Calculated properties

SCAN+rVV10 predicts that PtLi8 (I4/mmm) has a density of states within about 0.2 eV of the Fermi level of 0.384 states/eV per atom.

PET-MAD-S 1.6 (machine-learned potential) predicts that CsRbMgI₄ (Cmmm, orthorhombic) has a volume of 45.3 Å³ per atom.